r²SCAN+rVV10 run on rubidium germanium tribromide (Cc, no. 9) finished: calculated energy band gap = 1.6 eV; vs lab value: RbGeBr3 (perovskite): band gap = 2.74 eV
LDA run on silicon (111) functionalized with a 2:1 mixed monolayer of bromine and NC (remark: counted from the hydrogen-terminated face) finished: surface stress change = -0.109 N/m